DFT results

reactant complex of the gas-phase reaction Hf(CH3)2Cp2 + Si(O)(OSiH3)2 → Hf(OSi(CH3)(OSiH3)2)(CH3)Cp2, singlet; second reactant: a molecular model of a silanone, which is an Si=O; surface modeled: silica by PW6B95-D3(BJ)//ωB97X-D3(BJ) (remark: not checked against measurements) → enthalpy relative to the separated reactants at 298 K -94.2 kJ/mol